When neutral V_Rh in MgCu2-type BaRh₂ (simulation box of 24 atoms) is calculated with r²SCAN, the average outward breathing displacement of the defect's nearest neighbours is 0.130 angstrom and the largest host-atom relaxation distance is 0.183 angstrom.